{"compound": "(31-1) monoclinic C3 Hf4 surface", "space_group": "C2/m", "method": "DFT-r2SCAN", "remark": "on (31−1), with the saddle 0.78 eV below the gas", "r²SCAN barrier height Eb for dissociative chemisorption of gaseous H₂O [eV]": 0.00}
{"compound": "(010) orthorhombic B6 C3 Nb7 surface", "space_group": "Cmmm", "method": "DFT-r2SCAN", "remark": "on the second side of (010), with the saddle 0.30 eV below the gas", "r²SCAN barrier height Eb for dissociative chemisorption of gaseous H₂O [eV]": 0.00}
{"compound": "CsCl-type RhIn", "space_group": "Pm-3m", "system": "(210) surface", "method": "DFT-r2SCAN", "remark": "on (210), nearest to Rh", "r²SCAN barrier height Eb for dissociative chemisorption of gaseous H₂O [eV]": 0.30, "DFT-r2SCAN reaction barrier for H₂O dissociation from the adsorbed molecular precursor [eV]": 0.76, "DFT-r2SCAN transition-state energy for bond cleavage in H₂O [eV]": 0.3}
{"compound": "(001) tetragonal Bi3 Nd4 Te1 surface", "space_group": "I4/mmm", "method": "DFT-r2SCAN", "remark": "on the NdBi side of (001), O next to Nd, H to Bi and Nd", "r²SCAN barrier height Eb for dissociative chemisorption of gaseous H₂O [eV]": 0.32, "DFT-r2SCAN reaction barrier for H₂O dissociation from the adsorbed molecular precursor [eV]": 1.13, "DFT-r2SCAN transition-state energy for bond cleavage in H₂O [eV]": 0.316, "E_ads(dissociated H₂O, adjacent fragments, r2SCAN) [eV]": -0.15}
{"compound": "(112) tetragonal Pb2 Pd5 surface", "space_group": "P4/mmm", "method": "DFT-r2SCAN", "remark": "on (112), nearest to Pd", "r²SCAN barrier height Eb for dissociative chemisorption of gaseous H₂O [eV]": 0.72, "DFT-r2SCAN reaction barrier for H₂O dissociation from the adsorbed molecular precursor [eV]": 1.10, "DFT-r2SCAN transition-state energy for bond cleavage in H₂O [eV]": 0.72, "E_ads(dissociated H₂O, adjacent fragments, r2SCAN) [eV]": 0.19}
{"compound": "(101) orthorhombic B2 Ru1 Y1 surface", "space_group": "Pnma", "method": "DFT-r2SCAN", "remark": "on (101), with the saddle 0.81 eV below the gas", "r²SCAN barrier height Eb for dissociative chemisorption of gaseous H₂O [eV]": 0.00}
{"compound": "(001) orthorhombic Co2 Er3 Ga9 surface", "space_group": "Immm", "method": "DFT-r2SCAN", "remark": "on (001), with the saddle 0.53 eV below the gas", "r²SCAN barrier height Eb for dissociative chemisorption of gaseous H₂O [eV]": 0.00}
{"compound": "(110) cubic Fe1 Ti1 surface", "space_group": "Pm-3m", "method": "DFT-r2SCAN", "remark": "on (110), with the saddle 0.69 eV below the gas", "r²SCAN barrier height Eb for dissociative chemisorption of gaseous H₂O [eV]": 0.00}